We ran LDA on a (110)-oriented Heusler MnCo$_{2}$Si surface [Fm-3m, cubic] (7.8 Å thick) and found that its net magnetic moment μ is 1.03 μB per atom.

When Co substituting for Fe in C15 ZrFe2 [Fd-3m] (1 in 16) is calculated with PBEsol, the a-axis lattice constant is 6.923 Å, the mean distance between the dopant and its 6 nearest neighbours is 2.451 Å and the change in cell volume per atom is -0.252 %.

We ran RPBE on the (010) face of tantalum niobium oxide (TaNb$_{3}$O$_{8}$) [Cmmm, orthorhombic] (7.0 Å thick) and found that its near-Fermi-level density of states (DOS, window half-width ≈ 0.2 eV) is 0.556 states/eV per atom.

When HfTiNbVO$_{8}$ [Pm, monoclinic] is calculated with r2SCAN (remark: doubtful: it includes the strain energy of another functional's geometry), the E$_{form}$ is -3.20 eV/atom.

We ran r²SCAN+rVV10 on 4H-tin(IV) sulfide (remark: doubtful: it includes the strain energy of another functional's geometry) and found that its E$_{form}$ is -0.59 eV/atom. Experiment gives SnS2 (hexagonal, P-3m1) a formation enthalpy of -153.6 kJ/mol (298.15 K).

We ran LDA on the (11-20) surface of Li5Cl3Br2 [R-3m] (7.2 Å film) and found that its specific surface energy is 0.40 J/m^2.

We ran HSE06@PBE on the (010) surface of orthorhombic CaCl2 [Pnnm] (16.2 Å film) and found that its calculated smallest direct gap is 6.911 eV. Experimentally, bulk CaCl2 (Pnnm) has a band gap of 10.5 eV (single crystal, XPS and quantum yield).

When a (100)-oriented Nb$_{4}$CN$_{2}$ surface [I-4m2, tetragonal] (6.6 Å thick) is calculated with PBE (remark: doubtful: it includes the strain energy of another functional's geometry), the specific surface energy is 1.68 J/m^2.